Simulation summary

According to r2SCAN, Au5Sc3 in P4/mmm, #123 has a density of 12.50 g/cm³, an energy above competing phases of 9 meV/atom, a cohesive energy of 4.51 eV/atom and a states at Fermi level of 0.45 per eV per atom.
According to r2SCAN, AlFe3Pt4 in P4/mmm, #123 has a formation energy of -0.52 eV/atom.
At the r2SCAN level, Au4ScSr3 in Im-3m, #229 shows a volume of 24.9 Å³/atom.
At the r2SCAN level, the (121) surface of CsN2 in Immm shows a work function of 1.67 eV.